Simulation summary

## α-cristobalite SiO₂(101) surface with 4.9 single silanols/nm², etch step (*O)2(*S)SiF + H(g) → (*O)2SiHF + *S• (H• breaking the Si-S back bond, from the Si side; S in place of one of the site's O neighbours), 1.63 nm² cell
r2SCAN+rVV10 results
remark: not checked against measurements
binding energy of the reactant to the surface (negative if bound): -0.08 eV
E_rxn (product minus isolated reactants): 0.15 eV

## Ge(100)-2×1 with each dimer capped by one SH and one H and all SH aligned along one side of the row, etch step (*Ge)2(*GeH)Ge(SH) + HBr(g) → (*Ge)2(*GeH)GeBr + H2S(g) (HBr replacing SH), at the Ge that starts bonded to S at 2.27, Ge at 2.45, Ge at 2.46 and Ge at 2.51 Å, whose 2.27 Å bond breaks, 1.28 nm² cell
r2SCAN+rVV10 results
remark: not checked against measurements
binding energy of the reactant to the surface (negative if bound): -0.40 eV
ΔE_rxn with reactants and products at infinite separation: -0.38 eV
energy of the adsorbed products relative to the separated reactants: -0.58 eV
E_des of the gaseous product: 0.20 eV